Within r2SCAN on r2SCAN+rVV10 geometries, a C atom (bonded to 3 H and Si; C-Si 1.88 Å; one of 2 alike) of intact adsorbed SiMe3(NMe2) on In$_2$O$_3$(111) (bixbyite, clean surface) (coverage 0.56 × 10¹⁴ cm⁻²) is found to have a Bader charge of C (ground state) of -0.75 e, a Bader charge of C (with the core hole, counting its charge) of -1.36 e, an adsorbate's gain of Bader electrons with the core hole (which overstates the charge transfer) of 0.12 and a range of the initial-state C 1s shifts over the like atoms (highest less lowest) of 0.30 eV. An O atom (bonded to 4 Hf at 2.11 to 2.27 Å; 2.6 Å from the defect's centre; 5.0 Å into the amorphous HfO2 from the interface) at an O vacancy (charge 0; 6.4 Å into the amorphous HfO2 from the interface) in a stack of single-layer WSe$_2$ with an amorphous HfO$_2$ overlayer was studied in HSE06 ΔSCF on HSE06+D3(BJ) geometries (remark: atoms' shifts narrowly missed their lab check; one small model of the interface), where its core-level O 1s binding-energy shift (relative to the mean line inside the amorphous HfO2 without the defect) equals 0.24 eV. Within r2SCAN-D4//rev-vdW-DF2, solid FeTi2(OiPr)9Cl (ordered representation of a disordered molecular crystal, in space group P-1, primitive cell containing 2 formula units) (remark: the same calculation in rev-vdW-DF2 missed its lab check on differences between like compounds) is found to have a static sublimation energy (no vibrations) of 148.5 kJ/mol, a sublimation enthalpy at 298 K (estimated as the static energy minus 2RT) of 143.5 kJ/mol and a D4 dispersion part of the static sublimation energy of 104.6 kJ/mol. Within harmonic transition-state theory on optB88-vdW//rev-vdW-DF2, the reaction Co(Me-amd)2* → Co(CH3NC(CH3)NCH2)(Me-amd)* + H* on Co/Si-terminated CoSi(100) precovered with 2.6 Me-amd per nm² (1.56 nm² cell, Me-amd: N,N'-dimethylacetamidinate) (remark: the same calculation in rev-vdW-DF2 missed its lab check on clean surfaces' barriers; the surface itself rearranges; the layer rearranges into a higher form than its reference, and a lower one may exist; any barrier to entering the layer is left out; may be too fast, as any rise to the separated fragments isn't counted) is found to have a log10 of the reaction probability per collision from the gas (300 °C, if the layer doesn't block it) of -6.0.